[CrF(H2O)5]+ in water, six-coordinate octahedral, quintet spin state
functional: ωB97M-V/SMD//B3LYP-D4 with no outer waters
WBI of the Cr-F bond: 0.41
minimum Cr–water Wiberg bond order: 0.10
highest Wiberg bond index (WBI) between Cr and a coordinated water molecule: 0.23

N on O's site in a stack of monoclinic HfO2(001) between Ti3AlC(001) electrodes, 1.7 Å from the electrode's outer plane at interface 1, at a site bonded to 2 Hf + 1 Ti, 7.5×10¹³ per cm²
functional: DFT (r2SCAN)
remark: one site in one model; the defect moves or rebonds away from this site
Bader electrons gained by the electrode from the defect: -0.85
nearest-neighbour distance of the N atom (N–Al): 1.93 Å
Bader partial charge of N: -2.01 e

hydroxylated m-ZrO2(-111) with 4.5 bridging OH/nm², reaction [C4H11O3P]* + Ru(tmm)(CO)3 → [C4H11O3P]Ru(tmm)(CO)2* + CO (Ru(tmm)(CO)3 = tricarbonyl(trimethylenemethane)ruthenium) at a full inhibitor layer of butylphosphonic acid (bound by BuPO3H2 + OH* → PC4H10O3* + H2O; 4.5 per nm²), less one molecule per cell,, surface cell area 1.33 nm²
functional: optB88-vdW//r2SCAN+rVV10
remark: not checked against measurements; from a constrained structure, not a true saddle; the reference layer relaxed to a lower form
transition-state energy relative to the separated reactants: 1.56 eV
surface reaction barrier starting from the adsorbed state: 2.33 eV

amorphous In-Ga-Zn-O (In:Ga:Zn = 3:1:1), Ga atom (neighbours O at 1.87, 1.91 and 1.96 Å; nearest metal Ga at 2.89 Å; 1.64 Å from the defect) with the most spin in its sphere at an O vacancy holding one H (charge 0; as H on metal; the missing O was bonded to 3 In and 1 Ga; nearest metals Ga at 1.6 Å, In at 2.3 Å, In at 2.5 Å, In at 3.6 Å and Ga at 3.8 Å)
functional: LAK on r2SCAN geometries
remark: not checked against measurements; a learned potential made the glass; it may ionize in a larger cell; the isotropic part lacks core polarization; this form is never the stable one in HSE06
isotropic ⁶⁹Ga hyperfine interaction A_iso: 3641 MHz
smallest-magnitude principal value of the ⁶⁹Ga hyperfine tensor: 3579 MHz
principal ⁶⁹Ga hyperfine coupling constant of intermediate magnitude: 3581 MHz
principal ⁶⁹Ga HFCC (largest in magnitude): 3764 MHz

amorphous InGaZnO4, O atom (bonded to 1 In, 1 Ga and 1 Zn; 2.98 Å from the defect) at an O vacancy holding one H (charge -1; as H on metal; the missing O was bonded to 1 In, 2 Ga and 1 Zn; nearest metals Zn at 1.8 Å, Ga at 2.2 Å, Ga at 2.4 Å, In at 2.5 Å and Ga at 2.9 Å)
functional: LAK on r2SCAN geometries
remark: such values missed their lab check; a learned potential made the glass; it may ionize in a larger cell; metals trap two of the electrons, and in HSE06 such forms are almost never as stable as charge +1; includes a lasting rearrangement of the glass
oxygen-17 quadrupolar coupling C_Q: 4.72 MHz

gas-phase reaction Li(tfac) → Li + tfac, tfac: trifluoroacetylacetonato
functional: a collision-limit estimate on CCSD(T)//PBE0-D3(BJ)
remark: not checked against measurements
upper-bound log10 k(p→∞) at 200 °C, with k in s⁻¹: -38.1
upper-bound log10 k(p→∞) at 300 °C, with k in s⁻¹: -28.4
upper-bound log10 k(p→∞) at 400 °C, with k in s⁻¹: -21.7

amorphous In-Ga-Zn-O (In:Ga:Zn = 1:3:2), Ga atom (bonded to 4 O at 1.81 to 1.91 Å) (the lower in coupling of 2 such), defect-free, melt-quenched sample 5
functional: r2SCAN with semicore states
remark: such values missed their lab check; a learned potential made the glass
⁷¹Ga quadrupole coupling constant (C_Q): -22.6 MHz

YRu2Ge2 (I4/mmm), structure optimized with r2SCAN
functional: r2SCAN + Boltzmann transport with a constant mean free path
remark: this method missed its lab check
effective carrier density derived from the magnitude of the averaged Hall coefficient at 295 K: 3.16 ×10²² cm⁻³
Hall mobility μH at 295 K per nanometer of mean free path: 1.30 cm² V⁻¹ s⁻¹

corundum (aluminum oxide), substitutional W on the Al site, charge state +3
functional: hybrid DFT (HSE06)
on-site IFC of W (softest axis): 44.7 eV/Å²
on-site force constant of W along the intermediate principal axis: 50.8 eV/Å²
on-site spring constant k_max of tungsten in the direction of greatest stiffness: 50.8 eV/Å²

alpha-quartz silica, pair made of substitutional C on the O site and a H interstitial defect, charge +1, C1 symmetry, local vibrational mode: the only one, mainly a stretch of C-H
functional: DFT (r2SCAN)
KE(defect H)/KE(mode): 0.93
KE(defect C)/KE(mode): 0.07
vibration angle of the defect's H atom with respect to the c-axis: 71 °

KAu4In6 (P-6m2), r2SCAN structure
functional: r2SCAN+SOC + Boltzmann transport with a constant mean free path
remark: the same calculation in r2SCAN missed its lab check
effective carrier density derived from the magnitude of the averaged Hall coefficient at 295 K: 1.73 ×10²² cm⁻³
Hall mobility μH at 295 K per nanometer of mean free path: 1.89 cm² V⁻¹ s⁻¹

amorphous In-Ga-Zn oxide (In:Ga:Zn = 1:1:2), Zn atom (bonded to 4 O; 3.14 Å from the defect) at interstitial H (charge +1; as a hydroxyl; nearest metals Ga at 2.4 Å, Ga at 2.6 Å, In at 2.8 Å, Zn at 3.1 Å and In at 3.3 Å)
functional: HSE06 on r2SCAN geometries
remark: such values missed their lab check; a learned potential made the glass
zinc-67 quadrupolar coupling C_Q: -25.9 MHz

clean Si(001)-(2×1) surface, reaction BH3(g) → BH2* + H* (dissociative adsorption; BH2 goes to the As atom and H to the Si atom) at the two atoms of one dimer (bare Si and bare As), 2.36 nm² supercell
functional: RPBE//r2SCAN+rVV10
remark: not checked against measurements
E(product, best site found) − E(separated reactants): -0.68 eV

sulfur segregated at the Cu(001)∥TiN(001) coincidence interface, areal solute density 1/0.83 nm⁻², commensurate 13:9 surface cells, θ = 33.7°, ε(TiN) = 1.5%, 1.5%
functional: DFT (r2SCAN)
remark: not checked against measurements; an idealized interface, with no sites tried inside the TiN
surface segregation energy, substitutional solute in bulk Cu to the Cu fracture surface, negative if bound: -3.52 eV

aqueous Si–Ge oxidation reaction between H2SO5 and the Si(GeH3)(OH)2–GeH3 molecular cluster model of SiGe, concerted oxidation pathway, 3 extra explicit waters, 1 mol L⁻¹ pre-associated etchant
functional: r2SCAN-D4/SMD//B3LYP-D4
remark: this method missed its lab check; the change with temperature is unreliable; a structure keeps a stray imaginary mode; ωB97M-V's barriers for Ge and SiGe are far above those from measured etch rates
log10 of the per-bond transition state theory rate in s⁻¹ at 80 °C with 1 M preformed etchant complex: 4.1
log10 of the per-bond transition state theory rate in s⁻¹ at 130 °C with 1 M preformed etchant complex: 4.0

S substituting for Co at the coincidence interface of Si-terminated CoSi2(111) with bcc Ta(110), one solute atom per 1.22 nm², with Ta strained 0.5% and -1.5% to fit a 5:8 surface-cell match at 24.7° rotation
functional: DFT (r2SCAN)
remark: this method missed its lab check; an idealized interface, with no sites tried inside the Ta; the conductor would break within itself first
Rice-Wang strengthening energy per solute atom (positive = strengthening, negative = embrittling), solute remaining on the Ta surface: -3.95 eV
change in the Griffith work of interfacial separation due to the solute (solute on the Ta fracture surface): -0.52 J/m^2

heavily niobium-doped ZnO (P63mc, 2.78% of the zinc replaced, 1.2×10²¹ dopant atoms/cm³), periodic array of neutral dopants, at the undoped r2SCAN lattice, site symmetry m, no spin-orbit coupling
functional: LAK on r2SCAN geometries
remark: not checked against measurements; another form is close in energy, and other methods may prefer it
mean energy of the lowest majority-spin Nb d level in the conduction band (above the valence band edge): 2.55 eV
bottom of the lowest majority-spin Nb d level in the conduction band (above the valence band edge): 2.41 eV
top of the lowest majority-spin Nb d level in the conduction band (above the valence band edge): 2.68 eV
occupied fraction of the lowest Nb d-derived majority-spin level inside the conduction band: 93 %
share on Nb of the lowest majority-spin Nb d level in the conduction band: 72 %

reaction AlCpCl2* → AlCpCl* + Cl* on Al/Ni-terminated NiAl(110)
functional: r2SCAN+rVV10//rev-vdW-DF2
remark: the same calculation in rev-vdW-DF2 missed its lab check
activation energy (Ea) relative to the adsorbed reactant state: 0.31 eV
transition-state level on the energy profile, with the gas-phase reactant as zero: -1.38 eV

amorphous In-Ga-Zn-O (In:Ga:Zn = 2:1:3), O atom (bonded to 1 In, 1 Ga and 1 Zn; 3.35 Å from the defect) at interstitial H (charge +1; as a hydroxyl; nearest metals Ga at 2.4 Å, In at 2.6 Å, In at 2.7 Å, In at 2.8 Å and In at 3.1 Å)
functional: HSE06 on r2SCAN geometries
remark: such values missed their lab check; a learned potential made the glass
oxygen-17 quadrupolar coupling C_Q: 5.31 MHz

wurtzite GaN with Zn on 16.7% of the cation sites and Zr on 16.7% of the cation sites, (0001) film at +2% biaxial strain, one quasi-random Ga32Zn8Zr8N48 cell
functional: DFT (PBEsol)
remark: not checked against measurements
a-axis lattice parameter: 3.333 Å
lattice parameter c: 5.124 Å

gas-phase dissociative electron attachment e⁻ + AlMe2Et → AlMe2⁻ + C2H5
functional: r2SCAN-D4//ωB97X-D3(BJ)
remark: not checked against measurements
thermodynamic threshold energy at 0 K: 2.25 eV

La3B2N4 (Immm), structure optimized with r2SCAN, axes chosen so that c > b > a
functional: DFT (PBEsol)
Sharvin conductance per unit area through the (111) plane: 0.195 ×10¹⁵ S/m²

monomeric trimethylaluminum on bare Ni(111), 1.20 intact molecules per nm²
functional: r2SCAN+rVV10
remark: this method missed its lab check; at best metastable, as a reacted form is lower in r2SCAN+rVV10
adsorption energy relative to ½ Al2Me6: -1.14 eV

single manganese adatom on a bare AlN(10-10) surface
functional: HSE06//r2SCAN+rVV10
remark: the same calculation in r2SCAN+rVV10 missed its lab check on barriers
adatom migration barrier for hopping in the most favourable direction: 0.391 eV
second-lowest directional hopping barrier for surface diffusion: 1.200 eV